| Crystal | Space group | Case | Method | Remark | Average DOS within approximately ±0.4 eV of the Fermi level [states/eV per atom] |
|---|---|---|---|---|---|
| Pt$_2$PdZn$_4$ | I4/mmm | neutral palladium vacancy, simulation box of 28 atoms | vdW-DF-cx | - | 0.266 |
| Mg$_{14}$InBi | P$\bar{6}$m2 | neutral magnesium vacancy (next to 12 Mg), simulation box of 48 atoms | r²SCAN | doubtful | 0.367 |